{"compound": "clean Al(111)", "system": "Cl atom (in AlCl2; bonded to Al, and to Al of the surface) of the adsorbed product of the step AlCl3 → AlCl2* + Cl*, coverage 0.91 × 10¹⁴ cm⁻²", "method": "RPBE ΔSCF on r2SCAN+rVV10 geometries", "remark": "not checked against measurements; the product may have lower forms", "Cl 2p3/2 BE shift (after adding the work function of the surface without adsorbates, reference: Cl attached to Al in AlCl3 vapor) [eV]": -3.26}
{"compound": "amorphous In-Ga oxide (In:Ga = 2:1)", "system": "O atom (bonded to 3 In; to 3 In and 1 Ga without the defect; 3.46 Å from the defect) at interstitial H (charge +1; as a hydroxyl; nearest metals In at 2.5 Å, In at 2.6 Å, In at 2.7 Å, In at 2.7 Å and Ga at 3.2 Å)", "method": "HSE06 on r2SCAN geometries", "remark": "such values missed their lab check; a learned potential made the glass", "¹⁷O C_Q [MHz]": 3.75}
{"compound": "amorphous oxide of Ga and Zn in the atomic ratio 1:1", "system": "O atom (bonded to 2 Ga and 1 Zn; 3.65 Å from the defect) at interstitial H (charge -1; as H on metal; nearest metals Zn at 1.6 Å, Zn at 1.8 Å, Ga at 2.8 Å, Zn at 2.9 Å and Zn at 2.9 Å)", "method": "HSE06 on r2SCAN geometries", "remark": "such values missed their lab check; a learned potential made the glass; usually not the lowest form at this charge", "¹⁷O C_Q [MHz]": 5.97}
{"compound": "β-Si3N4", "system": "C substituting for Si, μ_tot(q = +1) = 1 μB, μ_tot(q = 0) = 0 μB", "method": "HISS", "remark": "other motions may carry the capture; one vibration describes it poorly; from an extrapolated curve; such barriers missed their lab check, and real ones can be far lower", "Marcus barrier for conduction-band electron capture by the +1 charge state [eV]": 2.38}
{"compound": "interstitial H near the interface of Al2O3 on In-terminated InP(001)", "system": "0.3 Å into the InP from interface 2, the lower cation-terminated (001) face of InP against Al2O3, bonded to 1 O at charge +1, bonded to 1 O at charge -1", "method": "TASK", "remark": "one site in one model; shallow levels aren't counted; includes a wider rearrangement of the stack; the H stays a proton, with its electrons on the stack's own atoms", "stable defect charge at EF − EV = 0, with EV that of InP [e]": 1, "q(EF = E_CBM), InP [e]": 0.00}
{"compound": "OH- and H-covered (10-10) face of AlN (one OH on each topmost aluminum, one H on each topmost nitrogen)", "system": "etch step *Al + *NH2 + HBr(g) → *Al-Br + NH3(g) (HBr turning NH2 into NH3; once the site has reacted with 1 HBr), 0.93 nm² surface cell", "method": "HSE06-D3(BJ)//r2SCAN+rVV10", "remark": "the surface is metastable, as it has a lower form", "calculated band gap of the thin slab before the reaction step, including surface states [eV]": 5.39, "E_HOMO − E_vac of the slab before reaction [eV]": -7.56, "vacuum-referenced lowest unoccupied eigenvalue of the slab prior to the step [eV]": -2.17, "calculated Eg (thin slab with surface states, after the step, any gaseous product desorbed) [eV]": 5.17, "position of the slab's highest occupied electronic level after the step and loss of any gaseous product (vacuum level set to zero) [eV]": -7.30, "lowest unoccupied orbital energy ε_LUMO of the slab relative to E_vac (post-step, any volatile product removed) [eV]": -2.13}
{"compound": "amorphous oxide of In and Zn in the atomic ratio 1:1", "system": "O atom (bonded to 3 In and 1 Zn; 3.71 Å from the defect) at interstitial H (charge +1; as a hydroxyl; nearest metals Zn at 2.2 Å, In at 2.6 Å, In at 2.7 Å, In at 2.7 Å and In at 2.9 Å)", "method": "LAK on r2SCAN geometries", "remark": "such values missed their lab check; a learned potential made the glass", "¹⁷O C_Q [MHz]": -2.09}
{"compound": "amorphous oxide of Ga and Zn in the atomic ratio 1:5", "system": "O atom (of a hydroxyl; neighbours Zn at 2.01 Å (which has 4 O), Zn at 2.01 Å (4 O), Zn at 2.04 Å (4 O); H at 0.977 Å; 0.98 Å from the defect) at interstitial H (charge +1; as a hydroxyl; nearest metals Zn at 2.4 Å, Zn at 2.5 Å, Zn at 2.6 Å, Zn at 2.6 Å and Ga at 2.8 Å), broadening of 1 eV, energy axis shifted so the ZnO peak matches experiment", "method": "r2SCAN with half a core hole", "remark": "such values missed their lab check; a learned potential made the glass", "O K-edge onset energy (σ = 0.25 Mb) [eV]": 534.20, "O K-edge XAS centroid (528–548 eV) [eV]": 540.29, "energy position of peak 1 of 2 in the O K-edge X-ray absorption near-edge structure [eV]": 536.5, "O K-edge absorption peak energy (2nd of 2 peaks) [eV]": 539.6}